crystal & case & method & remark & greatest height of the film's O beyond its outermost cations [Å] \\
\hline
short-circuited TiN(111)/ZrO$_{2}$(001)/TiN(111) capacitor with a polar Pca2_1 film and Ti-terminated electrodes & 8 cation planes thick, rock-salt TiN strained to fit the film, abrupt single-domain model, polarization counted from cubic fluorite, with 1/2 H added for each outermost cation at its top interface, polarized away from the top interface, at the interface that the polarization points away from & r2SCAN+rVV10 & not checked against measurements & 1.63 \\